First-principles data

ZrNb3C4 (space group R-3m, No. 166), (11-20) surface, 4.8 Å thick; DFT (PBEsol); work function: 3.84 eV